Computed values

| Formula | Symmetry | System | Functional | Remark | Result | measured |
|---|---|---|---|---|---|---|
| WIr3O8 | Immm | neutral N interstitial, 24-atom cell | PBE | - | density of electronic states g(E) within roughly 0.4 eV on either side of the Fermi level 0.373 states/eV per atom | - |
| CoFe | - | slab cut parallel to the (110) plane, about 10 Å thick, with Ga for the outermost Fe | PBE | - | net magnetization 1.51 μB per atom | - |
| B1 ZnO (001) surface | - | 19.2 Å film | HSE06@PBE | - | computed band gap E_g 2.59 eV | bulk ZnO (P63mc): band gap 3.34 eV |
| LiC (100) surface | Immm, #71 | 10.9 Å film | PBE | - | ionization potential 6.00 eV | - |
| ordered W0.25Mo0.75Se0.25Te1.75 | Pm, #6 | - | PBE+D3(BJ) | - | density of electronic states g(E) within roughly 0.4 eV on either side of the Fermi level 0.343 states/eV per atom | - |
| HfSn2SSe5 | Cm, #8 | two-dimensional (2D) nanosheet, 1 layer | PBE+D3(BJ) | - | E_form -0.59 eV/atom | - |
| Ti2N2O | Cmc21, #36 | - | HSE06 | - | computed band gap E_g 3.26 eV | - |
| ordered Ge2Sn0.5Si0.5N4 | Pm, #6 | - | PBE | doubtful | hole conductivity effective mass (directional harmonic mean) 4.591 m₀ | - |